DFT results

Q: What does HSE06 give for Ga_Hf near the a-HfO2/a-InGa3Zn2O8 interface (within a-HfO2, 1.5 Å beyond interface 2, first shell of 6 O) (remark: one site in one model; a metastable level; includes a wider rearrangement of the stack; this method missed its lab check; includes rebonding)?
A: The vertical charge transition level above the VBM of amorphous InGa3Zn2O8 (charge 0 → -1) is 2.91 eV, the E(q = -1, geometry of q = 0) − E(q = -1, relaxed geometry) is 1.66 eV and the mass-weighted atomic displacement on charge capture or emission, ΔQ (0/-1) is 16.2 amu^½ Å.